Calculated properties

α-quartz SiO2(0001) with a geminal silanol density of 9.7 nm⁻², etch step (*O)2SiCl2 + HCl(g) → (*O)SiCl3 + *OH (HCl breaking the Si-O back bond), simulation cell of 1.44 nm²; rev-vdW-DF2//r2SCAN+rVV10 (remark: not checked against measurements); adsorption energy before reaction (negative if bound): -0.26 eV; reaction energy (from the separated reactants to the product): 0.85 eV; reaction energy (from the separated reactants to the product, at the best site found): 0.21 eV